Computed values

Formula	System	Functional	Remark	Gallium 2p core-level binding energy minus its mean value in the film without defects [eV]
InGaZnO₄ (amorphous, quench rate = 270 K/ps)	Ga atom (neighbours O at 1.82, 1.84, 1.86, 2.02 and 2.24 Å; nearest metal Zn at 2.99 Å; 2.67 Å from the defect) at interstitial H (charge +1; as a hydroxyl; nearest metals Zn at 2.6 Å, Ga at 2.7 Å, In at 2.7 Å, Zn at 2.7 Å and Zn at 2.8 Å)	LAK ΔSCF on r²SCAN geometries	not checked against measurements; a learned potential made the glass; without the cell's charged background, about 0.2 eV higher per unit of positive charge	0.37